Computed values

crystal & system & functional & remark & result \\
\hline
a-HfO2 with a surface OH coverage of 6.7 per nm² & reaction [C8H17O3P]H* + Hf(NMe2)4 → [C8H17O3P]Hf(NMe2)3* + HNMe2 (Hf(NMe2)4 = tetrakis(dimethylamido)hafnium) at a full inhibitor layer of octylphosphonic acid (bound by OctPO3H2 + OH* → PC8H17O3* + H* + H2O; 5.0 per nm²), 1.19 nm² cell, gas at 10 Pa & transition-state theory on HSE06-D3(BJ)//r2SCAN+rVV10 & not checked against measurements; from a constrained structure, not a true saddle; one patch of a glass that a learned potential made; the final products' energy is unknown; the reference layer relaxed to a lower form; with estimated vibrations & log10(net TOF / s⁻¹) at 150 °C, without competing reactions -92.2; log10(net TOF / s⁻¹) at 250 °C, without competing reactions -76.1; log10(net TOF / s⁻¹) at 350 °C, without competing reactions -65.1 \\
TiN(111), with a full layer of O in the places of the next N, and H on one O in three & reaction O-H* + Mo(cht)(CO)3 → O-Mo(CO)3(cht·H)* (Mo(cht)(CO)3 = tricarbonyl(cycloheptatriene)molybdenum), 0.93 nm² cell, gas at 10 Pa & transition-state theory on rev-vdW-DF2//r2SCAN+rVV10 & this method missed its lab check on sticking probabilities; a higher saddle may lie on the way; a lower path may exist; a structure isn't fully relaxed; crowded by its periodic images; the product can fall back, so it assumes a further step that takes 1 s & log10(net TOF / s⁻¹) at 150 °C, without competing reactions -10.9; log10(net TOF / s⁻¹) at 250 °C, without competing reactions -11.6; log10(net TOF / s⁻¹) at 350 °C, without competing reactions -12.0; log10(net TOF / s⁻¹) at 450 °C, without competing reactions -12.3 \\
clean Ru(0001) surface & reaction [C6H5N]H* + Ru(acac)3 → [C6H5N]Ru(acac)2* + Hacac (Ru(acac)3 = tris(acetylacetonato)ruthenium) at a full inhibitor layer of aniline (bound by aniline → C6H6N* + ½ H2; 1.9 per nm²), 1.57 nm² cell, gas at 10 Pa & transition-state theory on rev-vdW-DF2//r2SCAN+rVV10 & not checked against measurements; the top may be a constrained point on the way into the layer; with estimated vibrations & log10(net TOF / s⁻¹) at 150 °C, without competing reactions -3.5; log10(net TOF / s⁻¹) at 250 °C, without competing reactions -4.2; log10(net TOF / s⁻¹) at 350 °C, without competing reactions -4.7 \\
a-SiO2 with a surface OH coverage of 4.1 per nm² & reaction O-H* + Ru(EtCp)2 → O-Ru(EtCp)* + EtCpH (Ru(EtCp)2 = bis(ethylcyclopentadienyl)ruthenium) at a full inhibitor layer of benzotriazole (bound by benzotriazole + OH* → C6H4N3* + H2O; 2.1 per nm²), less one molecule per cell,, 1.45 nm² cell, gas at 10 Pa & transition-state theory on ωB97M-V//r2SCAN+rVV10 & not checked against measurements; one patch of a glass that a learned potential made; the reference layer relaxed to a lower form; the slab has a lower form; with estimated vibrations & log10(net TOF / s⁻¹) at 150 °C, without competing reactions -13.8; log10(net TOF / s⁻¹) at 250 °C, without competing reactions -10.7; log10(net TOF / s⁻¹) at 350 °C, without competing reactions -8.9 \\
bare Cu(111) & reaction [C4H9S]* + Ru(PhEt)(Et-chd) → [C4H9S]Ru(PhEt)* + Et-chd (Ru(PhEt)(Et-chd) = (1-ethyl-1,4-cyclohexadiene)(ethylbenzene)ruthenium) at a full inhibitor layer of butanethiol (bound by BuSH → C4H9S* + ½ H2; 6.1 per nm²), 1.48 nm² cell, gas at 10 Pa & transition-state theory on rev-vdW-DF2//r2SCAN+rVV10 & not checked against measurements; from a constrained structure, not a true saddle; its electronic state is in doubt; the final products' energy is unknown; with estimated vibrations & log10(net TOF / s⁻¹) at 150 °C, without competing reactions -88.3; log10(net TOF / s⁻¹) at 250 °C, without competing reactions -71.3; log10(net TOF / s⁻¹) at 350 °C, without competing reactions -59.7 \\
clean W(110) surface & reaction Al(iBu)3 → C12H26Al* + H* (by C-H scission; Al(iBu)3 = triisobutylaluminium) at a full inhibitor layer of butanethiol (bound by BuSH → C4H9S* + ½ H2; 6.1 per nm²), less one molecule per cell,, 1.48 nm² cell, gas at 10 Pa & transition-state theory on rev-vdW-DF2//r2SCAN+rVV10 & not checked against measurements; an unconfirmed saddle; assumes that the H is carried off; the reference layer relaxed to a lower form; with estimated vibrations & log10(net TOF / s⁻¹) at 150 °C, without competing reactions -10.1; log10(net TOF / s⁻¹) at 250 °C, without competing reactions -8.9; log10(net TOF / s⁻¹) at 350 °C, without competing reactions -8.1 \\